DFT-r2SCAN predicts that eta-W3Ni3C has a charge-current spin polarization Pj (majority spin positive) of 0.00 %, a minimum plasma frequency over all directions of 1.91 eV, a largest principal value of the plasma frequency tensor of 1.91 eV, a ρλ product of 21.1 10⁻¹⁶ Ω m², a ρ × λ (best axis) of 21.1 10⁻¹⁶ Ω m² and a ρλ along the worst axis of 21.1 10⁻¹⁶ Ω m².
DFT-r2SCAN gives Nb5Si3 (I4/mcm) a charge-current spin polarization Pj (majority spin positive) of 0.00 %, a minimum plasma frequency over all directions of 2.84 eV, a largest principal value of the plasma frequency tensor of 3.07 eV, a ρλ product of 20.3 10⁻¹⁶ Ω m², a ρ × λ (best axis) of 19.0 10⁻¹⁶ Ω m² and a ρλ along the worst axis of 23.4 10⁻¹⁶ Ω m².
DFT-r2SCAN predicts that the calcium gallium germanide CaGaGe (P63/mmc) has a charge-current spin polarization Pj (majority spin positive) of 0.00 %, a minimum plasma frequency over all directions of 1.82 eV, a largest principal value of the plasma frequency tensor of 2.99 eV, a ρλ product of 45.1 10⁻¹⁶ Ω m², a ρ × λ (best axis) of 28.2 10⁻¹⁶ Ω m² and a ρλ along the worst axis of 64.4 10⁻¹⁶ Ω m².
r²SCAN+D4 gives intermetallic LaZrPt (P4/nmm) a charge-current spin polarization Pj (majority spin positive) of 0.00 %, a Fermi velocity (RMS average) of 4.73 10⁵ m/s, a plasma frequency for light polarized along a of 4.08 eV, an intraband plasma frequency for b-axis polarisation of 4.08 eV, a plasma frequency along the c axis of 4.38 eV and a minimum plasma frequency over all directions of 4.08 eV.
DFT-r2SCAN predicts that the scandium zirconium nitride Sc3ZrN4 (Cmmm) has a charge-current spin polarization Pj (majority spin positive) of 0.00 %, a minimum plasma frequency over all directions of 4.92 eV, a largest principal value of the plasma frequency tensor of 5.15 eV, a ρλ product of 16.7 10⁻¹⁶ Ω m², a ρ × λ (best axis) of 16.2 10⁻¹⁶ Ω m² and a ρλ along the worst axis of 17.7 10⁻¹⁶ Ω m².
DFT-r2SCAN gives intermetallic Ti2Ag (I4/mmm) a charge-current spin polarization Pj (majority spin positive) of 0.00 %, a minimum plasma frequency over all directions of 3.69 eV, a largest principal value of the plasma frequency tensor of 4.49 eV, a ρλ product of 14.7 10⁻¹⁶ Ω m², a ρ × λ (best axis) of 10.8 10⁻¹⁶ Ω m² and a ρλ along the worst axis of 17.9 10⁻¹⁶ Ω m².
r²SCAN+rVV10 predicts that the zirconium nickel arsenide Zr2NiAs2 (P63/mmc) has a charge-current spin polarization Pj (majority spin positive) of 0.00 %, a Fermi velocity (RMS average) of 4.93 10⁵ m/s, a minimum plasma frequency over all directions of 2.34 eV, a ρλ product of 45.8 10⁻¹⁶ Ω m², a ρ × λ (best axis) of 45.0 10⁻¹⁶ Ω m² and a ρλ along the worst axis of 46.3 10⁻¹⁶ Ω m².
r²SCAN+rVV10 gives intermetallic Nb6GaSn (Pm-3) a charge-current spin polarization Pj (majority spin positive) of -11 %, a Fermi velocity (RMS average) of 2.84 10⁵ m/s, a minimum plasma frequency over all directions of 3.74 eV, a ρλ product of 11.4 10⁻¹⁶ Ω m², a ρ × λ (best axis) of 11.4 10⁻¹⁶ Ω m² and a ρλ along the worst axis of 11.4 10⁻¹⁶ Ω m².
DFT-r2SCAN predicts that intermetallic Li3Sr3Cd (Imm2) has a charge-current spin polarization Pj (majority spin positive) of 0.00 %, a minimum plasma frequency over all directions of 3.17 eV, a largest principal value of the plasma frequency tensor of 3.79 eV, a ρλ product of 21.7 10⁻¹⁶ Ω m², a ρ × λ (best axis) of 18.7 10⁻¹⁶ Ω m² and a ρλ along the worst axis of 25.0 10⁻¹⁶ Ω m².
DFT-r2SCAN predicts that intermetallic Ta2CoAl8 (P4/mmm) has a charge-current spin polarization Pj (majority spin positive) of 0.00 %, a minimum plasma frequency over all directions of 3.75 eV, a largest principal value of the plasma frequency tensor of 5.20 eV, a ρλ product of 12.3 10⁻¹⁶ Ω m², a ρ × λ (best axis) of 10.6 10⁻¹⁶ Ω m² and a ρλ along the worst axis of 17.9 10⁻¹⁶ Ω m².
r²SCAN+rVV10 gives intermetallic Ba3Sn2 (I4/mmm) a charge-current spin polarization Pj (majority spin positive) of 3 %, a Fermi velocity (RMS average) of 6.26 10⁵ m/s, a minimum plasma frequency over all directions of 1.08 eV, a ρλ product of 26.1 10⁻¹⁶ Ω m², a ρ × λ (best axis) of 18.2 10⁻¹⁶ Ω m² and a ρλ along the worst axis of 189.2 10⁻¹⁶ Ω m².
DFT-r2SCAN gives the sodium strontium germanide NaSr4Ge3 (I4/mcm) a charge-current spin polarization Pj (majority spin positive) of 0.00 %, a minimum plasma frequency over all directions of 0.99 eV, a largest principal value of the plasma frequency tensor of 1.87 eV, a ρλ product of 46.7 10⁻¹⁶ Ω m², a ρ × λ (best axis) of 39.4 10⁻¹⁶ Ω m² and a ρλ along the worst axis of 73.9 10⁻¹⁶ Ω m².
DFT-r2SCAN gives intermetallic SrPtZn (Pnma) a charge-current spin polarization Pj (majority spin positive) of 0.00 %, a minimum plasma frequency over all directions of 3.76 eV, a largest principal value of the plasma frequency tensor of 4.58 eV, a ρλ product of 20.7 10⁻¹⁶ Ω m², a ρ × λ (best axis) of 16.9 10⁻¹⁶ Ω m² and a ρλ along the worst axis of 24.3 10⁻¹⁶ Ω m².
DFT-r2SCAN predicts that intermetallic Ti3Re (Fm-3m) has a charge-current spin polarization Pj (majority spin positive) of 21 %, a minimum plasma frequency over all directions of 6.10 eV, a largest principal value of the plasma frequency tensor of 6.10 eV, a ρλ product of 6.5 10⁻¹⁶ Ω m², a ρ × λ (best axis) of 6.5 10⁻¹⁶ Ω m² and a ρλ along the worst axis of 6.5 10⁻¹⁶ Ω m².
DFT-r2SCAN gives intermetallic ScMgSn (I4/mmm) a charge-current spin polarization Pj (majority spin positive) of 0.00 %, a minimum plasma frequency over all directions of 1.94 eV, a largest principal value of the plasma frequency tensor of 3.25 eV, a ρλ product of 29.5 10⁻¹⁶ Ω m², a ρ × λ (best axis) of 23.5 10⁻¹⁶ Ω m² and a ρλ along the worst axis of 59.4 10⁻¹⁶ Ω m².
DFT-r2SCAN predicts that the potassium tin antimonide K2SnSb (Pbcm) has a charge-current spin polarization Pj (majority spin positive) of 0.00 %, a minimum plasma frequency over all directions of 0.51 eV, a largest principal value of the plasma frequency tensor of 3.68 eV, a ρλ product of 89.2 10⁻¹⁶ Ω m², a ρ × λ (best axis) of 34.5 10⁻¹⁶ Ω m² and a ρλ along the worst axis of 485.9 10⁻¹⁶ Ω m².
DFT-r2SCAN predicts that BiGe4Te5 (R-3m) has a charge-current spin polarization Pj (majority spin positive) of 0.00 %, a minimum plasma frequency over all directions of 4.35 eV, a largest principal value of the plasma frequency tensor of 5.74 eV, a ρλ product of 17.4 10⁻¹⁶ Ω m², a ρ × λ (best axis) of 13.2 10⁻¹⁶ Ω m² and a ρλ along the worst axis of 20.7 10⁻¹⁶ Ω m².
DFT-r2SCAN predicts that InTa2Se4 (Imm2) has a charge-current spin polarization Pj (majority spin positive) of 0.00 %, a minimum plasma frequency over all directions of 0.43 eV, a largest principal value of the plasma frequency tensor of 2.77 eV, a ρλ product of 37.4 10⁻¹⁶ Ω m², a ρ × λ (best axis) of 22.7 10⁻¹⁶ Ω m² and a ρλ along the worst axis of 836.7 10⁻¹⁶ Ω m².
DFT-r2SCAN gives Mg4In2N (I41/amd) a charge-current spin polarization Pj (majority spin positive) of 0.00 %, a minimum plasma frequency over all directions of 1.67 eV, a largest principal value of the plasma frequency tensor of 4.45 eV, a ρλ product of 31.8 10⁻¹⁶ Ω m², a ρ × λ (best axis) of 23.0 10⁻¹⁶ Ω m² and a ρλ along the worst axis of 138.9 10⁻¹⁶ Ω m².
DFT-r2SCAN gives V5Al2C3 (R-3m) a charge-current spin polarization Pj (majority spin positive) of 0.00 %, a minimum plasma frequency over all directions of 1.28 eV, a largest principal value of the plasma frequency tensor of 4.12 eV, a ρλ product of 15.5 10⁻¹⁶ Ω m², a ρ × λ (best axis) of 11.2 10⁻¹⁶ Ω m² and a ρλ along the worst axis of 69.2 10⁻¹⁶ Ω m².
r²SCAN+rVV10 predicts that intermetallic Li4CdIn3 (Im-3m) has a charge-current spin polarization Pj (majority spin positive) of 0.00 %, a Fermi velocity (RMS average) of 11.99 10⁵ m/s, a minimum plasma frequency over all directions of 7.39 eV, a ρλ product of 11.1 10⁻¹⁶ Ω m², a ρ × λ (best axis) of 11.1 10⁻¹⁶ Ω m² and a ρλ along the worst axis of 11.1 10⁻¹⁶ Ω m².
r²SCAN+rVV10 predicts that the rhodium selenide Rh2Se3 (R-3m) has a charge-current spin polarization Pj (majority spin positive) of 0.00 %, a Fermi velocity (RMS average) of 3.33 10⁵ m/s, a minimum plasma frequency over all directions of 2.34 eV, a ρλ product of 25.5 10⁻¹⁶ Ω m², a ρ × λ (best axis) of 23.2 10⁻¹⁶ Ω m² and a ρλ along the worst axis of 31.7 10⁻¹⁶ Ω m².
DFT-r2SCAN gives intermetallic Sc2PdAl (P4/mmm) a charge-current spin polarization Pj (majority spin positive) of 0.00 %, a minimum plasma frequency over all directions of 3.64 eV, a largest principal value of the plasma frequency tensor of 4.28 eV, a ρλ product of 16.6 10⁻¹⁶ Ω m², a ρ × λ (best axis) of 15.0 10⁻¹⁶ Ω m² and a ρλ along the worst axis of 21.3 10⁻¹⁶ Ω m².
DFT-r2SCAN predicts that the lead niobium selenide PbNb5Se8 (C2/m) has a charge-current spin polarization Pj (majority spin positive) of 12 %, a minimum plasma frequency over all directions of 0.86 eV, a largest principal value of the plasma frequency tensor of 2.67 eV, a ρλ product of 48.2 10⁻¹⁶ Ω m², a ρ × λ (best axis) of 23.6 10⁻¹⁶ Ω m² and a ρλ along the worst axis of 188.0 10⁻¹⁶ Ω m².